Simulation summary

trigonal ThPu2O6 (space group P-3m1); r²SCAN; hole effective mass in the ab plane 4.7 m₀; mh* along c 31 m₀
monoclinic K2Cu2HgBr6 (space group C2/m); r2SCAN+rVV10; b-axis hole effective mass 0.71 m₀; mh* at 14° from [10−1] 2.1 m₀; mh* at 22° from [101] 9.2 m₀
Na2LiI3 (space group Immm); r2SCAN+rVV10; mh* along a 1.1 m₀; b-axis hole effective mass 1.6 m₀; mh* along c 2.7 m₀
monoclinic La2FeGaO6 (space group P21/c); r2SCAN+U; out-of-plane hole effective mass (⊥ ab) 0.81 m₀; b-axis hole effective mass 1.6 m₀; mh* along a 1.6 m₀